When CsNaSbClF6 (space group Cmc21) is calculated with HSE06, the calculated least direct gap is 5.46 eV and the calculated band gap with spin-orbit coupling is 5.44 eV.
When BaBi2Te2O12 (space group P-3, No. 147) is calculated with r2SCAN+rVV10, the bulk modulus is 51 GPa.
We ran r²SCAN on Sr2Ti2Sb2OF2 (space group I4/mmm, No. 139) and found that its largest atomic moment is 0.54 μB, its magnetisation is 0.00 T, its size of the spin polarisation at Fermi level is 0.00 % and its lead of parallel spins over the best other order is -30 meV per magnetic atom.
When the (100) surface plane of Ni5OF8 (space group Immm, No. 71) is calculated with the study of adsorption in HSE06 (starting from r2SCAN's structures), the adsorption energy of CO by HSE06 is -0.60 eV.